Calculated properties

interstitial hydrogen in the Σ5 (310)[001] symmetrical tilt grain boundary of face-centred cubic Cu, GB doped with 1 H per 0.20 nm², tension along z (GB normal) at 0 K, εxx = εyy = 0, 40-site bicrystal, min. width 3.6 Å, inter-GB distance 12 Å, εzz referred to the undoped bicrystal length, σzz > 0 for tension
functional: RPBE
remark: not fully relaxed
normal stress at 14.25% strain: 7.5 GPa
normal stress at 15% strain: 7.3 GPa